Calculated properties

Ru(0001), with a full layer of H in fcc hollows, O atom (bonded to Ru; one of 2 alike) of intact adsorbed RuO4, coverage 0.99 per nm²
functional: r2SCAN+rVV10
remark: at best metastable, as a reacted form is lower
O–Ru bond length: 1.69 Å
z coordinate relative to the highest non-hydrogen atom of the slab without adsorbate: 4.5 Å